DFT results

Task: estimate the r2SCAN with the coupling to phonons result for Heusler LuNi2Sn (Fm-3m, no. 225).
Answer: γ (r2SCAN) 8.88 mJ/(mol K²)

Q: What does r2SCAN with the coupling to phonons give for BiTh3Te2 (P-3m1, no. 164)?
A: The γ (r2SCAN) is 9.08 mJ/(mol K²).

Q: What does r2SCAN with the coupling to phonons give for CaNiCuP2 (P4/nmm, no. 129)?
A: The γ (r2SCAN) is 3.52 mJ/(mol K²).

Q: What does r2SCAN with the coupling to phonons give for SrCa3Al2Si6 (P-3m1)?
A: The γ (r2SCAN) is 14.86 mJ/(mol K²).

Q: What does r2SCAN with the coupling to phonons give for Sr3Ga2Ge4 (P31m, no. 157)?
A: The γ (r2SCAN) is 12.55 mJ/(mol K²).

Q: What does r2SCAN with the coupling to phonons give for Zr8ON7 (Fm-3m, no. 225)?
A: The γ (r2SCAN) is 22.13 mJ/(mol K²).